GaP, Mn substituting for Ga, charge 0, spin 2, about C3v symmetry, nucleus: Mn with 4 P at 2.40 to 2.42 Å, part of the defect and with the most spin / DD-PBE0 on HSE06 geometries / local spin population from Voronoi analysis: 4.216 electrons
diamond (C), Al–C defect pair (Al_C–C_i), charge 0, spin 1/2, about C1 symmetry, nucleus: C with 4 C at 1.49 to 1.55 Å, 2.24 Å from the atom with the most spin / r²SCAN on HSE06 geometries / local spin population from Voronoi analysis: 0.031 electrons
GaN, Sc–N defect pair (Sc_Ga–N_i), charge +1, spin 1, about Cs symmetry, nucleus: Sc with 6 N at 2.03 to 2.64 Å, part of the defect, 2.12 Å from the atom with the most spin / DD-PBE0 on HSE06 geometries / local spin population from Voronoi analysis: 0.061 electrons
alpha-Al2O3 in #167, F–Mg defect pair (F_O–Mg_Al), charge -1, spin 1/2, about C1 symmetry, nucleus: F with 1 Al at 1.73 Å and 1 Mg at 1.94 Å, part of the defect, 2.62 Å from the atom with the most spin / PBEsol on HSE06 geometries (remark: this charge is never the stable one) / local spin population from Voronoi analysis: 0.142 electrons
HfO2 in Pca21, C on O's site next to Ti on Hf's site, charge +1, spin 1/2, on the O site with 3 Hf at a mean 2.10 Å, about C1 symmetry, nucleus: Ti with 6 O at 1.92 to 2.20 Å and 1 C at 1.94 Å, part of the defect, 1.94 Å from the atom with the most spin / HSE06 (remark: this charge is never the stable one; the electron may be partly the host's own) / local spin population from Voronoi analysis: 0.116 electrons / l = 0 projected spin population in the atom's PAW sphere: 0.001 electrons / p-orbital spin population in the atom's PAW sphere: 0.006 electrons / integrated d spin density inside the atomic PAW sphere: 0.105 electrons
Si, interstitial Cu atom, charge 0, spin 1/2, about Td symmetry, nucleus: Si with 4 Si at 2.36 Å, 4.69 Å from the atom with the most spin, mean of 4 alike / HSE06 (remark: probably depends on the cell's size) / local spin population from Voronoi analysis: 0.004 electrons / l = 0 projected spin population in the atom's PAW sphere: 0.003 electrons
ZrHfO4 in #7, F–Mg defect pair (F_O–Mg_Hf), polar orthorhombic phase, Hf and Zr in alternate (001) planes, charge 0, spin 1/2, on the O site with 1 Hf and 2 Zr at a mean 2.11 Å, about C1 symmetry, nucleus: Hf with 7 O at 2.02 to 2.26 Å, 2.26 Å from the atom with the most spin / HSE06 (remark: this charge is never the stable one) / local spin population from Voronoi analysis: -0.011 electrons / p-orbital spin population in the atom's PAW sphere: -0.001 electrons / integrated d spin density inside the atomic PAW sphere: -0.011 electrons
m-ZrO2, Pd substituting for Zr, charge -3, spin 1/2, about C1 symmetry, nucleus: Zr with 7 O at 1.96 to 2.31 Å, 3.69 Å from the atom with the most spin / PBEsol on HSE06 geometries / local spin population from Voronoi analysis: 0.015 electrons
Ge, vacancy–H defect pair (V_Ge–H_i), at the measured lattice, charge 0, spin 1/2, about Cs symmetry, nucleus: Ge with 4 Ge at 2.45 to 2.47 Å, 4.17 Å from the atom with the most spin, mean of 2 alike / HSE06 (remark: probably depends on the cell's size; sensitive to the k-mesh) / local spin population from Voronoi analysis: 0.039 electrons / l = 0 projected spin population in the atom's PAW sphere: 0.002 electrons / p-orbital spin population in the atom's PAW sphere: 0.022 electrons / integrated d spin density inside the atomic PAW sphere: 0.001 electrons
rutile SnO2 in P42/mnm, N on O's site next to Zn on Sn's site, charge 0, spin 1/2, about C1 symmetry, nucleus: Sn with 5 O at 2.02 to 2.11 Å and 1 N at 2.16 Å, 2.16 Å from the atom with the most spin / HSE06 / local spin population from Voronoi analysis: -0.004 electrons / l = 0 projected spin population in the atom's PAW sphere: -0.006 electrons / p-orbital spin population in the atom's PAW sphere: -0.007 electrons / integrated d spin density inside the atomic PAW sphere: 0.002 electrons / f-projected spin magnetization within the atom's PAW sphere: 0.002 electrons
β-Si3N4, Rh substituting for Si, charge 0, spin 1/2, about Cs symmetry, nucleus: Rh with 4 N at 1.84 to 2.00 Å, part of the defect and with the most spin / DD-PBE0 on HSE06 geometries / local spin population from Voronoi analysis: 0.570 electrons
rutile TiO2, Tc substituting for Ti, charge -1, spin 1, about D2h symmetry, nucleus: Ti with 6 O at 1.93 to 1.99 Å, 3.58 Å from the atom with the most spin, mean of 4 alike / HSE06 / local spin population from Voronoi analysis: 0.020 electrons / l = 0 projected spin population in the atom's PAW sphere: 0.001 electrons / p-orbital spin population in the atom's PAW sphere: 0.001 electrons / integrated d spin density inside the atomic PAW sphere: 0.019 electrons